{"formula": "amorphous InGaZnO4 (a-InGaZnO4)", "case": "O atom (neighbours Ga at 1.76 Å (which has 4 O), In at 1.99 Å (4 O); 3.55 Å from the defect) at an O vacancy holding one H (charge -1; as H on metal; the missing O was bonded to 2 In and 1 Zn; nearest metals In at 1.9 Å, Zn at 2.2 Å, In at 2.2 Å, Ga at 3.3 Å and Ga at 3.6 Å)", "xc": "HSE06 ΔSCF on r2SCAN geometries", "remark": "not checked against measurements; a learned potential made the glass; it may ionize in a larger cell; metals trap two of the electrons, and in HSE06 such forms are almost never as stable as charge +1; includes a lasting rearrangement of the glass; without the cell's charged background, about 0.2 eV higher per unit of positive charge", "O 1s core-level binding energy shift relative to the O average in the defect-free film [eV]": -0.95}
{"formula": "N dangling bond (backed by two Si) near the interface of Si3N4 on Si(001)", "case": "3.3 Å into the amorphous Si3N4 from interface 1, total charge 0, reaction: N• + H2 → N-H + H", "xc": "HISS", "remark": "one path at one site in one model; the bonds that change differ from those named; an end point may not be fully relaxed; more than one step, with one saddle converged; the path dips below its end; not checked against measurements", "reverse reaction barrier [eV]": 0.54}
{"formula": "amorphous HfO2 with 6.7 OH per nm²", "case": "reaction [C2H5O]* + Hf(OtBu)4 → OtBu* + [C2H5O]Hf(OtBu)3 (Hf(OtBu)4 = tetrakis(tert-butoxo)hafnium) at a full inhibitor layer of ethanol (bound by EtOH + OH* → C2H5O* + H2O; 5.9 per nm²), 1.19 nm² cell", "xc": "r2SCAN+rVV10", "remark": "not checked against measurements; one patch of a glass that a learned potential made; the separated products may be too high", "overall energy change of reaction from isolated reactants to isolated products [eV]": 0.60}
{"formula": "amorphous In-Ga mixed oxide with a molar In-to-Ga ratio of 2:1", "case": "O atom (bonded to 2 In and 1 Ga; 2.67 Å from the defect) at interstitial H (charge -1; as H on metal; nearest metals In at 1.9 Å, In at 1.9 Å, Ga at 2.5 Å, Ga at 2.6 Å and In at 3.2 Å)", "xc": "r²SCAN", "remark": "such values missed their lab check; a learned potential made the glass; usually not the lowest form at this charge; includes a lasting rearrangement of the glass", "¹⁷O C_Q [MHz]": 4.48, "EFG asymmetry parameter η": 0.32}
{"formula": "α-cristobalite SiO2(101) with 4.9 single silanols per nm²", "case": "C atom (in C8H18MoN2; bonded to N and 3 C; one of 2 alike) of the adsorbed product of the step O-Mo(NtBu)2(NMe2)* + H → O-Mo(NtBu)2* + HNMe2 (earlier: Mo(NtBu)2(NMe2)2 binds at O-H and loses NMe2 as HNMe2), coverage 0.61 per nm²", "xc": "HSE06 ΔSCF on r2SCAN+rVV10 geometries", "remark": "not checked against measurements; the product may have lower forms", "core-level C 1s binding-energy shift (relative to C bonded to N and 3 C in gaseous Mo(NtBu)2(NMe2)2) [eV]": 0.12}
{"formula": "amorphous SiO2 with one OH group to six Si (modelled as Si36O75H6)", "case": "one N2 molecule, at one cell's lowest site, centred 3.23 Å from the nearest atom of the undisturbed glass, closest contact N to O 3.16 Å, at rest", "xc": "r2SCAN+rVV10", "remark": "the glass is a bond-switching model", "highest harmonic frequency of the guest (host atoms fixed) [cm-1]": 2490, "2nd highest harmonic frequency of the guest (host atoms fixed) [cm-1]": 110, "ω_harm of the guest (3rd highest mode, fixed host) [cm-1]": 100, "4th highest guest harmonic frequency in the frozen-host approximation [cm-1]": 80, "5th highest guest harmonic frequency in the frozen-host approximation [cm-1]": 60, "6th highest guest harmonic frequency in the frozen-host approximation [cm-1]": 50}
{"formula": "amorphous In-Ga oxide (In:Ga = 1:2)", "case": "In atom (neighbours O at 2.11, 2.15, 2.21, 2.23, 2.24 and 2.26 Å; nearest metal Ga at 2.96 Å; 4.46 Å from the defect) at an O vacancy holding two H (charge +1; as H2; the missing O was bonded to 4 Ga; nearest metals Ga at 1.9 Å, Ga at 2.2 Å, Ga at 2.3 Å, Ga at 2.3 Å and Ga at 3.3 Å)", "xc": "HSE06 on r2SCAN geometries", "remark": "a learned potential made the glass; this form is never the stable one in HSE06", "N_s↑ − N_s↓ in the atom's PAW sphere [electrons]": 0.001, "atomic p spin population (PAW sphere) [electrons]": 0.001, "n_d↑ − n_d↓ in the atom's PAW sphere [electrons]": 0.001}
{"formula": "monolayer MoS2, with one top S in 16 missing", "case": "etch step CCl4(g) → CCl3 (near the surface, with no covalent bond to it) + Cl (on 3 Mo) (CCl4 breaking its C-Cl bond), 1.40 nm² supercell", "xc": "r2SCAN+rVV10", "remark": "not checked against measurements; the path was followed in a higher electronic state", "reaction energy from the separated reactants to the product [eV]": -0.84}